perovskite CaTiO₃ with 6 Ca replaced by La and 6 Ti by Al in a supercell of 8 formula units (one quasi-random cell, stress-free, space group Amm2) was studied in PBEsol (remark: not checked against measurements), where its softest optical mode frequency at Γ (40 atoms per cell, LO-TO splitting not included) equals 31 1/cm and its highest zone-centre optical phonon frequency in the 40-atom cell without LO-TO splitting equals 795 1/cm. Within PBEsol, perovskite SrTiO3 ((110) film clamped to the lattice of CaRuO3, space group Imm2) (remark: not checked against measurements) is found to have a softest optical mode frequency at Γ (20 atoms per cell, LO-TO splitting not included) of 55 1/cm and a highest zone-centre optical phonon frequency in the 20-atom cell without LO-TO splitting of 845 1/cm. Within PBEsol, rutile TiO₂ ((100) layer lattice-matched to WO₂ by in-plane strain, C2 symmetry) (remark: not checked against measurements) is found to have a softest optical mode frequency at Γ (24 atoms per cell, LO-TO splitting not included) of 52 1/cm and a highest zone-centre optical phonon frequency in the 24-atom cell without LO-TO splitting of 795 1/cm. perovskite CaTiO3 with 1 Mg for Ti and 1 O vacancy in 8 formula units (lowest arrangement found, stress-free, space group P1) was studied in PBEsol (remark: not checked against measurements), where its softest optical mode frequency at Γ (39 atoms per cell, LO-TO splitting not included) equals 52 1/cm and its highest zone-centre optical phonon frequency in the 39-atom cell without LO-TO splitting equals 870 1/cm.